At the r2SCAN-D4//ωB97X-D3(BJ) level, the reactant complex of the gas-phase oxygen transfer RuH2(PF3)3 + N2O → RuH2(O)(PF3)3 + N2 (singlet) (remark: not checked against measurements) shows a H_rel (298 K, separated reactants as zero) of -82.6 kJ/mol.

At the PBE0-D3(BJ)//ωB97X-D3(BJ) level, the gas-phase dissociation LaH(NMe2)2 → La(NMe2)2 + H (remark: not checked against measurements) shows a BDE at 0 K of 2.78 eV.

According to DD-r2SCAN, Pt on Zr's site in monoclinic ZrO2 (space group P21/c) (net spin 0 μB at charge -2 and 1 μB at charge -3) (remark: one charge is never the lowest (negative U)) has a (2-/3-) defect level above the top of the valence band of 5.39 eV and a (2-/3-) defect level below the bottom of the conduction band of 0.62 eV.

According to DD-RSH-CAM, Sr_Hf in 1T-hafnium disulfide (space group #164) has a nearest-neighbor Sr-S distance (charge state +2) of 2.95 Å, an off-center displacement of Sr (charge state +2) of 2.17 Å, a nearest-neighbor Sr-S distance (charge state 0) of 2.73 Å, an off-center displacement of Sr (charge state 0) of 1.37 Å, a nearest-neighbor Sr-S distance (charge state -2) of 2.78 Å and an off-center displacement of Sr (charge state -2) of 0.04 Å.

At the r²SCAN level, the Ni-Cl pair (Ni on Cu's site and Cl on Cu's site) in Cu (space group Fm-3m) (108-site supercell, 2.24 Å apart, on lattice sites 2.53 Å apart, sharing 4 host neighbours) shows an atomic magnetic moment of nickel of 0.00 μ_B and an atomic magnetic moment of chlorine of 0.00 μ_B.

According to r2SCAN+rVV10, a C atom (bonded to H and 2 C; one of 2 alike) of intact adsorbed MgCp2 on bare Ge(100) slab with p(2×2) dimer buckling (coverage 0.78 per nm²) (remark: partly dissociated, with a bond stretched by over 18%) has a carbon–hydrogen bond length of 1.08 Å, a smallest bond length d(C–C) of 1.37 Å, a max. C-C bond distance of 1.46 Å and a vertical distance above the highest heavy atom of the adsorbate-free surface of 2.2 Å.

According to ωB97M-V/SMD//B3LYP-D4, Ge–Si bond cleavage in GeH(SiH₃)(OH)-SiH₃ (a cluster model of SiGe) by NH₂O⁻ in aqueous solution (3 further explicit waters, etchant at 1 mol/L, an alternative to the lowest path found, associative path) (remark: this method missed its lab check; rough, as a constrained structure stands in for a saddle; ωB97M-V's barriers for Ge and SiGe are far above those from measured etch rates) has an activation free energy at 25 °C (largest rise from the reactants or any earlier minimum) of 82.3 kJ/mol.

At the r²SCAN level, an O atom (bonded to 2 Ga and 2 Zn; to 1 Ga and 2 Zn without the defect; 2.75 Å from the defect) at interstitial H (charge -1; as H on metal; nearest metals Ga at 1.6 Å, Zn at 2.5 Å, Zn at 3.0 Å, Zn at 3.1 Å and Zn at 3.2 Å) in amorphous Ga-Zn oxide (Ga:Zn = 2:1) (remark: such values missed their lab check; a learned potential made the glass; usually not the lowest form at this charge; the sign means little, as η is near 1) shows a ¹⁷O quadrupolar coupling constant C_Q of -2.24 MHz and an EFG asymmetry parameter η of 0.94.

According to r2SCAN on HSE06 geometries, Mn_Ga in hexagonal gallium nitride (charge +1, spin 3/2, about Cs symmetry, nucleus: Ga with 4 N at 1.93 to 2.00 Å, 3.21 Å from the atom with the most spin, mean of 2 alike) has a ⁶⁹Ga quadrupole coupling constant of 15.1 MHz and a site spin magnetisation (Voronoi-cell integration) of 0.012 electrons.

At the r2SCAN+rVV10 level, a shorted capacitor of polar (Pca21) ZrO2 (001) on Ti-ended TiN(111) and under Mo(110) (8 cation planes thick, rock-salt TiN and bcc Mo strained to fit the film, abrupt single-domain model, polarization counted from cubic fluorite, polarized away from the top interface, at the interface that the polarization points toward) (remark: not checked against measurements; the film reconstructed here) shows a film–electrode spacing, measured from the outermost cations to the first electrode plane of 2.61 Å, a vertical buckling in the electrode's terminating layer at the interface of 0.28 Å, an area-normalized Bader charge of the adjacent half-electrode of 5.66 e/nm², an average net charge on the film's outermost oxygen atoms from Bader analysis of -1.42 e and a max. height of film O above the film's terminating cation layer of 1.53 Å.

According to r2SCAN on HSE06 geometries, the S_O–Sn_Si center in alpha-quartz silica (space group #154) (charge +1, spin 1/2, about C1 symmetry, nucleus: S with 1 Si at 2.17 Å and 1 Sn at 2.45 Å, part of the defect and with the most spin) has a ³³S nuclear quadrupole coupling constant of -28.9 MHz and a site spin magnetisation (Voronoi-cell integration) of 0.800 electrons.

At the harmonic transition-state theory on rev-vdW-DF2 level, the reaction Ni(Me-amd)2* → Ni(CH3NC(CH3)NCH2)(Me-amd)* + H* on Ni/Si-terminated NiSi(111) precovered with 5.2 Cl per nm² (1.54 nm² cell, Me-amd: N,N'-dimethylacetamidinate) (remark: this method missed its lab check on clean surfaces' barriers; the layer rearranges into a higher form than its reference, and a lower one may exist; the search may have missed a lower arrangement of the layer; may be too fast, as any rise to the separated fragments isn't counted) shows a decadic logarithm of the forward rate coefficient in s⁻¹ at 200 °C of 2.5, a decadic logarithm of the forward rate coefficient in s⁻¹ at 300 °C of 4.3, a decadic logarithm of the forward rate coefficient in s⁻¹ at 400 °C of 5.6 and a log10 of the probability of reaction per impinging gas molecule at 300 °C, provided the layer does not block it of 0.0.

At the r2SCAN-D4//ωB97X-D3(BJ) level, gaseous Pt(C2Me2)(CO)2 (name: (2-butyne)dicarbonylplatinum) (remark: not checked against measurements; more diffuse functions might bind the anion more; the ion is at best metastable) shows an electron affinity (adiabatic) of 0.27 eV and a vertical detachment energy (VDE) of the anion of 0.28 eV.

According to r²SCAN, Ge dangling bond with two Ge and one O back bonds near the Ge(001)/GeO₂ interface (0.9 Å into the Ge from interface 1, total charge 0, reaction: Ge-H + NH3 → Ge-NH2 + H2) (remark: one path at one site in one model; the bonds that change differ from those named; an end point may not be fully relaxed; may include a change elsewhere in the stack; the path dips below its start; not checked against measurements) has an energy of the initial state with respect to a lone neutral passivated site and a free NH₃ molecule of 0.47 eV.

At the rev-vdW-DF2 level, fluorine interstitial in the subsurface region of Pd(111) (1.7 F atoms/nm², most stable site 2.15 to 4.3 Å deep) (remark: this method missed its lab check on pure metals; a host atom moved far off its site) shows a fluorine incorporation energy for μ_F = E(HF) − ½ E(H₂) (gas-phase references, negative if exothermic) of 3.42 eV and an E_rel with respect to F_ads of 2.98 eV.

At the optB86b-vdW level, a parallel bilayer of MgBr₂ on SnSe₂ midway between AbC AbC and AbC BcA stacking (sites lettered from the bottom, anions in capitals, strained to a common lattice) (remark: not checked against measurements) shows a ΔV (top vacuum − bottom vacuum) of 124.0 mV.

At the HSE06-D3(BJ)//r2SCAN+rVV10 level, the reaction O-H* + YCp3 → O-Y(C5H5)2* + CpH (first ligand exchange) on α-Al₂O₃(0001) hydroxylated to 15.3 bridging OH/nm² (1.37 nm² cell) shows a theoretical band gap of the thin slab before the reaction step (surface states included) of 5.65 eV, a vacuum-referenced highest occupied level of the unreacted slab of -6.32 eV, a slab ε_LUMO referenced to the vacuum level (before reaction) of -0.67 eV, a theoretical gap between the highest occupied and lowest unoccupied levels of the reacted thin slab (surface states included, any gaseous product removed) of 3.79 eV, an E_HOMO (slab, vs. vacuum, after reaction, any gas product removed) of -5.47 eV and an E_LUMO of the reacted slab vs. vacuum (any gas-phase product removed) of -1.67 eV.

According to PBEsol on HSE06 geometries, Ni_Si in zincblende SiGe (space group #216) (an ordered alloy, charge -2, spin 1, about C3v symmetry, nucleus: Ni with 4 Ge at 2.33 Å, part of the defect and with the most spin) (remark: transition-metal guests' couplings missed their lab check; not a gapped ground state in this method; much of the isotropic part may be the PAW potential's error; the orbital term is left out, and may be large) has a ⁶¹Ni isotropic hyperfine coupling constant a_iso of 7.36 MHz.

According to rev-vdW-DF2, cyclo-CH(CH₂CH₃)CH₂CH₂CH₂CH₂/RuAl(110) (Al/Ru termination) (remark: this method missed its lab check) has an adsorption energy (negative values indicate binding) of -1.00 eV and a ΔEf [CH₄(g)/H₂(g) reference] of 3.63 eV.

At the r2SCAN+rVV10 level, a 4-atom W cluster on bare IrO2(110) (remark: the thin slab distorts; this method missed its lab check; reactions weren't searched for, so a lower one may exist) shows an energy of the configuration with broken surface bonds relative to the lowest-energy intact one of -5.91 eV.

At the RPBE//rev-vdW-DF2 level, atomic H adsorbed on Al-terminated θ-CuAl2(001) precovered with 2.2 dmap per nm² (1.83 nm² cell, dmap: 1-dimethylamino-2-propoxide) (remark: the same calculation in rev-vdW-DF2 missed its lab check on clean surfaces; the surface itself rearranges) shows a formation energy relative to H₂(g) of -0.19 eV.

At the HSE06 on r2SCAN geometries level, interstitial Al at the core of the basal 30° Shockley partial dislocation with C core atoms in SiC (silicon carbide) (space group #186) (4H polytype, Burgers vector 1/3⟨1-100⟩, line along ⟨11-20⟩, glide plane (0001), core structure: glide set, with its core atoms paired along the line, one defect per 12.3 Å of line) (remark: the same calculation in r2SCAN missed its lab check in Si) shows a binding energy to the dislocation (positive = attractive) at a Fermi level 0.46 eV above the VBM of 2.14 eV and a binding energy to the dislocation (positive = attractive) at a Fermi level 2.39 eV above the VBM of 6.35 eV.

According to HSE06 at r2SCAN's lattice, the Y_La–Hᵢ center in hexagonal lanthanum oxide (charge +1, C1 symmetry, local vibrational mode: the highest of 3, mainly a stretch of O-H) (remark: rough, as the stretch pulls hard on its neighbours) has a harmonic frequency ω of 3502 cm-1.

According to r²SCAN, Zn at the Σ7 (321)[-111] symmetric tilt grain boundary in fcc Rh (substituting for Rh, 1.23 solute atoms per nm²) has a minimum Zn-Rh internuclear distance of 2.47 Å, a Bader-analysis charge state of the zinc solute (negative = electrons gained) of 0.43 e and a dilation normal to the GB plane relative to the clean GB of -0.02 Å.

At the PBEsol ΔSCF on HSE06 geometries level, a Hf atom (bonded to 1 H at 1.83 Å and 6 O at 2.05 to 2.38 Å; bonded to the added H; 0.1 Å into the amorphous SiO2 from the interface) at interstitial H (charge -1; 1.8 Å into the amorphous SiO2 from the interface) in a stack of a-HfO₂/a-SiO₂ stack (remark: atoms' shifts narrowly missed their lab check; one small model of the interface; the frozen core made Hf's shifts 21% too large in test molecules) shows a Hf 4f chemical shift relative to the same atom in the absence of the defect of -0.83 eV, a Hf 4f initial-state shift referenced to the same atom without the defect of -0.83 eV and a final-state contribution to the Hf 4f core-level shift relative to the same atom without the defect of 0.00 eV.

According to r2SCAN+rVV10, the reaction Si-H* + V(NMe2)4 → Si-V(NMe2)3* + HNMe2 (ligand exchange on a hydrogen-ended surface) on Si(100)-2×1 with both atoms of every dimer capped by a single H (1.18 nm² cell) (remark: not checked against measurements; a lower path may exist) has a transition-state energy relative to the adsorbed state of 0.76 eV, an ETS − E(separated reactants) of 0.11 eV, an activation energy of the reverse reaction starting from the adsorbed products of 0.24 eV and an energetic span δE, max(Ej − Ei) with state j after state i, desorption included of 0.76 eV.

According to rev-vdW-DF2, H in a subsurface interstitial site below the Si-terminated (021) surface of C49-TiSi₂ (axes a < c < b, the most weakly bound atom of an adsorbed layer of 9.8 H atoms/nm² (8 per cell), with the others left on the surface, most stable site up to 2.37 Å deep) (remark: this method missed its lab check on pure metals; the real surface would probably be partly covered by its own adatoms; metastable, as a structure with another adatom moved lies lower) has an E_rel with respect to H_ads of 1.02 eV.

At the HISS + transition-state theory with r2SCAN prefactors level, H_i defect in amorphous In-Ga-Mg oxide, cation ratio In:Ga:Mg = 1:1:1 (154-atom sample no. 2) (remark: a learned potential made the glass; the activation energy is too high, to judge by measurements on In-Ga-Zn oxides) shows a log10 of the defect diffusion coefficient in cm²/s for charge state +1 at 100 °C of -16.1, a log10 of the defect diffusion coefficient in cm²/s for charge state +1 at 200 °C of -13.1, a log10 of the defect diffusion coefficient in cm²/s for charge state +1 at 300 °C of -11.2 and a log10 of the defect diffusion coefficient in cm²/s for charge state +1 at 400 °C of -9.9.

According to PBEsol on r2SCAN+rVV10 geometries, an orthorhombic (Pca2_1) Hf₀.₅Zr₀.₅O₂(001) ferroelectric capacitor with Mo(110) electrodes at zero bias (8 cation planes thick, ordered alloy, bcc Mo strained to fit the film, abrupt single-domain model, polarization counted from cubic fluorite) (remark: the same calculation in r2SCAN+rVV10 missed its lab check; includes any change in the interface's bonding) has a ΔφBn on switching P from pointing toward the electrode to pointing away from it of 0.07 eV.

At the r2SCAN ΔSCF level, a Zn atom (neighbours O at 1.99, 2.00 and 2.01 Å; H at 1.60 Å; nearest metal Zn at 2.66 Å; 1.6 Å from the defect) at interstitial H (charge -1; as H on metal; nearest metals Zn at 1.6 Å, Zn at 1.9 Å, Ga at 2.5 Å, Zn at 2.6 Å and Ga at 3.0 Å) in amorphous indium gallium zinc oxide with an atomic ratio of In:Ga:Zn = 1:1:2 (remark: not checked against measurements; a learned potential made the glass; usually not the lowest form at this charge; without the cell's charged background, about 0.2 eV higher per unit of positive charge) shows a Zn 2p core-level binding energy shift relative to the Zn average in the defect-free film of 0.03 eV.

According to optB86b-vdW on r2SCAN geometries, La migration by the vacancy mechanism in V2AlC (space group P63/mmc) (on Al's site, paired with a vacancy of Al) (remark: the same calculation in r2SCAN missed its lab check; may not be converged with the cell's size) has a Q at fixed vacancy concentration of -0.02 eV.

According to GGA-PBEsol, perovskite BaTiO₃:Na,Ta (4 Na_Ba + 4 Ta_Ti per 8 f.u.) (one quasi-random cell, stress-free, space group Cc, pseudocubic axes a ≤ b ≤ c) (remark: the same calculation in PBEsol on the r2SCAN+rVV10 structure missed its lab check) has an optical dielectric constant ε_opt (E ∥ a) of 5.58, a b-axis optical permittivity of 5.47 and a high-frequency relative permittivity parallel to the c axis of 5.47.